Computed values

Calculations on rhombohedral AgScSe<sub>2</sub> (R-3m) with r²SCAN+rVV10 yield a shear modulus of 20 GPa and a tensile modulus of 55 GPa.

Calculations on monoclinic Mn<sub>3</sub>FeNi<sub>6</sub> (C2/m) with r2SCAN meta-GGA yield a shear modulus of 75 GPa and a tensile modulus of 197 GPa.

Calculations on Pd5Au6Sb (P4/mmm) with r2SCAN meta-GGA yield a shear modulus of 34 GPa and a tensile modulus of 96 GPa.

With r2SCAN meta-GGA, we obtain for Mg3BeS4 (I-42m) a shear modulus of 28 GPa and a tensile modulus of 74 GPa.